Calculated properties

Q: What does LDA give for Li$_{2}$O (P4$_{2}$/mnm, No. 136) (remark: doubtful: it includes the strain energy of another functional's geometry)?
A: The formation energy is -1.96 eV atom⁻¹.
When Li2O (anti-CaF2 type, Fm-3m) is measured, the formation enthalpy is -599.1 kJ/mol.

Task: estimate the HSE06 result for the (100) facet of SrScSb (P4/nmm, No. 129) (film 6.8 angstroms in thickness) (remark: doubtful: it includes the strain energy of another functional's geometry).
Answer: specific surface energy 0.78 J m⁻²

Q: What does mBEEF give for NbRh (P4/mmm, No. 123)?
A: The mean density of states in a window of roughly ±0.4 eV centred on E$_{F}$ is 0.850 states/eV per atom.

Task: estimate the optB88-vdW result for a neutral indium antisite on the platinum site (InPt) in Pt$_{3}$In$_{8}$Ga (Pm-3m, No. 221) (relative to the pure elements, supercell of 24 atoms) (remark: doubtful: it includes the strain energy of another functional's geometry).
Answer: defect formation enthalpy ΔH$_{f}$ 2.39 eV

Task: estimate the r2SCAN result for a neutral missing silicon atom (VSi) (site 14 of 14) in ordered Sn$_{0.0625}$Ge$_{0.0625}$Si$_{0.875}$ (R3m, No. 160) (48-atom supercell).
Answer: mean outward relaxation of the nearest neighbours around the defect -0.487 Å and maximum host-atom displacement 2.109 Å

Q: What does PET-OMat-S (machine-learned potential) give for the (110) surface of MnRu5Al4 (P4/mmm) (4.2 Å film)?
A: The specific surface energy is 2.26 J m⁻².

Task: estimate the HSE06 result for ordered YIn$_{0.5}$Al$_{0.5}$N$_{2}$ (Pm, No. 6).
Answer: computed largest E$_{g}$ near the Fermi energy 2.006 eV and computed E$_{LUMO}$ − E$_{HOMO}$ 2.006 eV

Q: What does PBEsol give for ordered Cd$_{0.5}$Hg$_{0.5}$Se$_{0.5}$Te$_{0.5}$ (Cm, No. 8)?
A: The a is 7.738 Å, the lattice parameter b is 4.474 Å, the unit cell dimension c is 14.80 Å, the mass per unit volume is 6.841 g/cc, the average distance from each atom to its closest neighbor is 2.705 Å and the Hg–neighbour distance averaged over the 4 closest atoms is 2.712 Å.

Task: estimate the rVV10 result for hafnium-site indium (InHf) (next to 3 Se and 3 Te) in Hf$_{2}$SnSe$_{4}$Te$_{2}$ (P3m1, No. 156) (on 1 of 8 sublattice sites).
Answer: mean density of states in a window of roughly ±0.4 eV centred on E$_{F}$ 0.291 states/eV per atom

Task: estimate the PBEsol result for Fe substituting for Mo (next to 1 Al, 3 Ti and 4 W) in TiW2Mo4Al (R-3m) (1 in 16).
Answer: mean density of states in a window of roughly ±0.4 eV centred on E$_{F}$ 0.793 states/eV per atom

Task: estimate the EAM (force field) result for TaMoFe4 (P-3m1).
Answer: V/N 13.1 Å³ per atom

Q: What does HSE06 give for a neutral missing scandium atom (VSc) (site 1 of 6) in MgSc$_{3}$N (P1, No. 1) (relative to the pure elements, supercell of 30 atoms) (remark: doubtful: it includes the strain energy of another functional's geometry)?
A: The defect formation enthalpy ΔH$_{f}$ is 2.96 eV.

Q: What does SCAN+rVV10 give for sulfur-site tellurium (TeS) (site 2 of 2) in TaS$_{2}$ (R-3m, No. 166) (on 1 of 16 sublattice sites) (remark: doubtful: it includes the strain energy of another functional's geometry)?
A: The substitution energy E$_{sub}$ is 1.50 eV.

Q: What does r²SCAN+rVV10 give for Ni substituting for In in rock-salt InAs (Fm-3m) (1 in 16) (remark: doubtful)?
A: The substitution energy E$_{sub}$ is 0.50 eV.

Task: estimate the PBEsol result for Ca substituting for Ag (site 2 of 2) in 4H-Ag (P63/mmc) (1 in 36) (remark: doubtful).
Answer: mean density of states in a window of roughly ±0.4 eV centred on E$_{F}$ 0.272 states/eV per atom

Q: What does PBEsol give for tantalum-site manganese (MnTa) in A15 Ta$_{3}$Au (on 1 of 24 sublattice sites)?
A: The mean density of states in a window of roughly ±0.4 eV centred on E$_{F}$ is 1.067 states/eV per atom, the spin polarisation of the electronic states near the Fermi level is -3.18 %, the net spin magnetization integrated over the cell is 2.966 μB and the largest local spin magnetic moment μ$_{spin}$ is 2.386 μB.